{"formula": "IrSe6Ti2", "sg": "C2/m, #12", "xc": "r²SCAN+rVV10", "free-carrier plasma energy without interband screening [eV]": 2.15, "minimum unscreened plasma energy over polarizations [eV]": 0.57, "lowest-energy plasmon [eV]": 7.89, "fraction of incident sunlight absorbed by an opaque specimen [%]": 61, "fraction of daylight transmitted by a 10-nm-thick film [%]": 37, "width of the energy range where the principal components of Re ε differ in sign [eV]": 0.36}
{"formula": "GaPtSi", "sg": "P4/nmm, #129", "xc": "r2SCAN meta-GGA", "free-carrier plasma energy without interband screening [eV]": 6.61, "minimum unscreened plasma energy over polarizations [eV]": 5.96, "lowest-energy plasmon [eV]": 17.46, "negative of the ratio of the real to the imaginary part of the permittivity at 633 nm": 0.82, "fraction of incident sunlight absorbed by an opaque specimen [%]": 33, "fraction of daylight transmitted by a 10-nm-thick film [%]": 44}
{"formula": "B2CLu", "sg": "Pbam, #55", "xc": "r2SCAN meta-GGA", "free-carrier plasma energy without interband screening [eV]": 4.15, "minimum unscreened plasma energy over polarizations [eV]": 3.39, "lowest-energy plasmon [eV]": 18.96, "negative of the ratio of the real to the imaginary part of the permittivity at 633 nm": 0.03, "fraction of incident sunlight absorbed by an opaque specimen [%]": 52, "fraction of daylight transmitted by a 10-nm-thick film [%]": 50}
{"formula": "L21 AlCrFe2", "xc": "r2SCAN meta-GGA", "free-carrier plasma energy without interband screening [eV]": 3.47, "lowest-energy plasmon [eV]": 18.16, "fraction of incident sunlight absorbed by an opaque specimen [%]": 40, "fraction of daylight transmitted by a 10-nm-thick film [%]": 19, "average interband ε₂ between 800 and 2500 nm": 40}
{"formula": "UB12", "sg": "Fm-3m", "xc": "r2SCAN meta-GGA", "free-carrier plasma energy without interband screening [eV]": 2.66, "fraction of incident sunlight absorbed by an opaque specimen [%]": 53, "fraction of daylight transmitted by a 10-nm-thick film [%]": 32, "average interband ε₂ between 800 and 2500 nm": 23}
{"formula": "Si3V12W", "sg": "Pmmm, #47", "xc": "r2SCAN meta-GGA", "free-carrier plasma energy without interband screening [eV]": 2.06, "lowest-energy plasmon [eV]": 21.55, "negative of the ratio of the real to the imaginary part of the permittivity at 633 nm": 0.13, "fraction of incident sunlight absorbed by an opaque specimen [%]": 35, "fraction of daylight transmitted by a 10-nm-thick film [%]": 16, "width of the energy range where the principal components of Re ε differ in sign [eV]": 0.00}
{"formula": "Cu3Zn4Zr2", "sg": "Fmmm, #69", "xc": "r2SCAN meta-GGA", "free-carrier plasma energy without interband screening [eV]": 3.13, "minimum unscreened plasma energy over polarizations [eV]": 2.79, "lowest-energy plasmon [eV]": 13.92, "negative of the ratio of the real to the imaginary part of the permittivity at 633 nm": 0.18, "fraction of incident sunlight absorbed by an opaque specimen [%]": 37, "fraction of daylight transmitted by a 10-nm-thick film [%]": 19}
{"formula": "MgSc8S4", "sg": "I4/m", "xc": "r2SCAN meta-GGA", "free-carrier plasma energy without interband screening [eV]": 2.09, "minimum unscreened plasma energy over polarizations [eV]": 1.94, "lowest-energy plasmon [eV]": 12.42, "fraction of incident sunlight absorbed by an opaque specimen [%]": 49, "fraction of daylight transmitted by a 10-nm-thick film [%]": 37, "width of the energy range where the principal components of Re ε differ in sign [eV]": 0.00}
{"formula": "Pd2ScSi", "sg": "Pnma, #62", "xc": "r2SCAN meta-GGA", "free-carrier plasma energy without interband screening [eV]": 2.62, "minimum unscreened plasma energy over polarizations [eV]": 2.19, "lowest-energy plasmon [eV]": 16.48, "fraction of incident sunlight absorbed by an opaque specimen [%]": 46, "fraction of daylight transmitted by a 10-nm-thick film [%]": 27, "width of the energy range where the principal components of Re ε differ in sign [eV]": 0.00}
{"formula": "La4CSe2S", "sg": "P2/m", "xc": "r²SCAN+rVV10", "free-carrier plasma energy without interband screening [eV]": 2.89, "minimum unscreened plasma energy over polarizations [eV]": 2.63, "lowest-energy plasmon [eV]": 11.57, "fraction of incident sunlight absorbed by an opaque specimen [%]": 64, "fraction of daylight transmitted by a 10-nm-thick film [%]": 71, "width of the energy range where the principal components of Re ε differ in sign [eV]": 0.00}
{"formula": "Pt5SiY3", "sg": "Imma, #74", "xc": "r2SCAN meta-GGA", "free-carrier plasma energy without interband screening [eV]": 3.23, "minimum unscreened plasma energy over polarizations [eV]": 2.61, "lowest-energy plasmon [eV]": 13.72, "negative of the ratio of the real to the imaginary part of the permittivity at 633 nm": 0.09, "fraction of incident sunlight absorbed by an opaque specimen [%]": 43, "fraction of daylight transmitted by a 10-nm-thick film [%]": 30}
{"formula": "AgAuY", "sg": "P4/nmm, #129", "xc": "r2SCAN meta-GGA", "free-carrier plasma energy without interband screening [eV]": 4.33, "minimum unscreened plasma energy over polarizations [eV]": 3.91, "lowest-energy plasmon [eV]": 10.53, "fraction of incident sunlight absorbed by an opaque specimen [%]": 48, "fraction of daylight transmitted by a 10-nm-thick film [%]": 26, "width of the energy range where the principal components of Re ε differ in sign [eV]": 0.00}